When the aqueous cleavage of the Si-N bond of SiF2-NH in the ring SiF2NH(SiH2NH)3 (a cluster model of silicon nitride) by water (3 further explicit waters, in pure water, associative path) is calculated with ωB97M-V/SMD//B3LYP-D4 (remark: this method missed its lab check), the electronic energy of INT3 (adduct) relative to the separated reactants is -61.3 kJ mol⁻¹, the electronic energy change from the isolated reactants to the fourth TS (cleavage of the silicon–nitrogen bond) is -37.0 kJ mol⁻¹ and the ΔE_el(separated reactants → product complex) is -86.6 kJ mol⁻¹.
We ran ωB97M-V/SMD//B3LYP-D4 on Si-N bond breaking by HF(aq) in SiCN modeled as a SiF3-NHSi(CH3)3 cluster (with 3 extra explicit water molecules and 1 M etchant, via an associative route) (remark: this method missed its lab check) and found that its electronic energy of INT3 (adduct) relative to the separated reactants is -131.1 kJ mol⁻¹, its electronic energy of the fourth transition state relative to the separated reactants (Si-N breaks and H transfer) is -55.3 kJ/mol and its ΔE_el(separated reactants → product complex) is -142.1 kJ mol⁻¹.